Compound, Symmetry, System, Method, Remark, Surface energy [J/m²]
orthorhombic Sc3CAs, "Cmcm, no. 63", "(100) surface, 7.1 Å slab", vdW-DF2, doubtful: it includes the strain energy of another functional's geometry, 1.51